DFT results

a collision-limit estimate on ωB97M(2)//PBE0-D3(BJ) gives the gas-phase reaction Ge(Me-amd)2 → Ge(Me-amd) + Me-amd (Me-amd: N,N'-dimethylacetamidinato) (remark: not checked against measurements) a log10 of an upper bound on the high-pressure rate constant in s⁻¹ (200 °C) of -13.3, a log10 of an upper bound on the high-pressure rate constant in s⁻¹ (300 °C) of -7.3 and a log10 of an upper bound on the high-pressure rate constant in s⁻¹ (400 °C) of -3.1.

RPBE + Boltzmann transport gives hexagonal NbB₂ (remark: the same calculation in r2SCAN missed its lab check) a phonon-limited resistivity at 673 K (along a) of 26.5 μΩ cm, a phonon-limited resistivity at 673 K (along c) of 26.0 μΩ cm and a phonon-limited resistivity at 673 K (averaged over directions) of 26.3 μΩ cm.

RPBE//rev-vdW-DF2 gives the reaction Co(acac)3* + H* → Co(acac)2* + Hacac* on Si-terminated CoSi2(111) (Hacac: acetylacetone (enol), acac: acetylacetonate) (remark: this method puts whole depositions too far uphill) a reaction energy (each species adsorbed separately) of -0.02 eV.

rev-vdW-DF2 with spin-orbit coupling gives a 5-layer stack of WSe2 in AbA BcB CbC BcB CbC stacking (stacking sequence read from the bottom up, capital letters denote anions) (remark: not checked against measurements) a valence band maximum relative to the vacuum above (at Γ) of -5.040 eV, a share of the valence band maximum on layer 1 from the bottom of 4 %, a share of the valence band maximum on layer 2 from the bottom of 24 %, a share of the valence band maximum on layer 3 from the bottom of 38 %, a share of the valence band maximum on layer 4 from the bottom of 27 % and a share of the valence band maximum on layer 5 from the bottom of 6 %.

r2SCAN+rVV10 predicts that the reaction Si2H6(g) → Si2H5* + H* (dissociative adsorption) at the two atoms of one dimer (bare Si and bare Si) on clean Si(001)-2×1, with one P atom in the nearest like top site that isn't bonded to the site (2.36 nm² cell) (remark: not checked against measurements) has an adsorption energy before reaction (negative if bound) of -0.65 eV and a reaction energy (from the separated reactants to the product) of -2.61 eV.

HSE06 + transition-state theory with r2SCAN prefactors gives hydrogen interstitial (H_i) in amorphous In-Zn oxide with In:Zn = 5:1 (174-atom model no. 6) (remark: a learned potential made the glass; the activation energy is too high, to judge by measurements) an activation energy of the defect's diffusivity (charge +1, 100 to 400 °C) of 1.27 eV and a log10 of the diffusivity's Arrhenius prefactor in cm²/s (charge +1, 100 to 400 °C) of -1.1.

PBE0-D3(BJ)//ωB97X-D3(BJ) gives electron-impact cracking of GaClI gas to GaI⁺ + Cl + 2e⁻ (remark: not checked against measurements) a thermochemical threshold energy at 0 K of 11.30 eV.

DFT-r2SCAN gives an O atom (bonded to 1 In and 2 Ga; 3.86 Å from the defect) at interstitial H (charge +1; as a hydroxyl; nearest metals Ga at 2.3 Å, Ga at 2.3 Å, Zn at 2.5 Å, In at 2.9 Å and In at 3.0 Å) in InGaZnO₄ (amorphous, low density, 5.53 g/cm³) (remark: not checked against measurements; a learned potential made the glass; includes a lasting rearrangement of the glass; without the cell's charged background, about 0.2 eV higher per unit of positive charge; with the core hole its sign may differ) an initial-state O 1s binding-energy shift (relative to its element's mean in the defect-free film) of 0.20 eV and an initial-state O 1s binding-energy shift (relative to the same atom without the defect) of 0.09 eV.

transition-state theory on rev-vdW-DF2//r2SCAN+rVV10 predicts that HfCl4 adsorbed on a full inhibitor layer of (dimethylamino)trimethylsilane (bound by SiMe3(NMe2) → SiC5H14N* + ½ H2; 2.0 per nm²), less one molecule per cell, on bare Cu(100) (1.01 nm² cell, gas at 10 Pa) (remark: not checked against measurements; with estimated vibrations) has a log10 of the equilibrium fractional coverage by the intact molecule, ignoring reactions (250 °C) of -0.6.

PBE0-D3(BJ) gives the gas-phase reaction Ta(NEtMe)5 → TaH(NEtMe)4 + MeN=CHMe a magnitude of the transition state's imaginary frequency of 176 cm-1, a C-H distance in the transition state (breaking bond) of 1.951 Å, a Ta-N distance in the transition state (breaking bond) of 2.570 Å and a Ta-H distance in the transition state (forming bond) of 1.821 Å.

r2SCAN+rVV10 predicts that GaN (wurtzite), Sc content 37.5% of cation sites (no applied stress, one SQS realization with cell contents Ga₃₀Sc₁₈N₄₈) has an effective coordination number of Ga of 4.0, a mean bond length of Ga of 1.962 Å, an effective coordination number of Sc of 4.0, a mean bond length of Sc of 2.077 Å, an effective coordination number of N of 3.9 and a mean bond length of N of 1.997 Å.

optB88-vdW//r2SCAN+rVV10 gives the reaction AlMe2(OiPr) → C5H12AlO* + H* (by C-H scission, on the surface's metal atoms; AlMe2(OiPr) = isopropoxodimethylaluminium) on clean TiN(100) (1.16 nm² of surface per supercell) (remark: r2SCAN+rVV10 missed its lab check on barriers) an activation barrier (from the adsorbed state) of 1.93 eV and a transition-state energy (relative to the separated reactants) of -0.72 eV.